First-principles data

1. Pb4SSe2Te (space group Pm, #6): GGA-PBE mean distance from the Pb site to its 4 nearest neighbours 3.041 Å
2. PbGe4Si7 (space group Cm, #8): r²SCAN mean distance from the Pb site to its 4 nearest neighbours 2.602 Å
3. Pb2Ge3Si3 (space group Cm, #8): GGA-PBEsol mean distance from the Pb site to its 4 nearest neighbours 2.728 Å
4. PbGe3 (space group C2/m, #12): GGA-PBEsol mean distance from the Pb site to its 4 nearest neighbours 2.724 Å
5. Pb4ZnS2Te3 (space group Cm, #8): GGA-PBE mean distance from the Pb site to its 4 nearest neighbours 3.075 Å
6. Pb3GeO4 (space group Cm, #8): rVV10 mean distance from the Pb site to its 4 nearest neighbours 2.453 Å
7. PbSi11 (space group Cm): GGA-PBE mean distance from the Pb site to its 4 nearest neighbours 2.604 Å